First-principles data

Sr2CuCrO3S (P4/nmm), (100) surface, 3.9 Å film by hybrid DFT (HSE06) => electron affinity 1.30 eV
intermetallic Ir₃Co₄Ag (P2/m) by DFT (r2SCAN) => density of states within about 0.4 eV of the Fermi level 0.905 states/eV per atom, spin polarisation near the Fermi level -55.27 %, largest spin moment on one atom 2.147 μB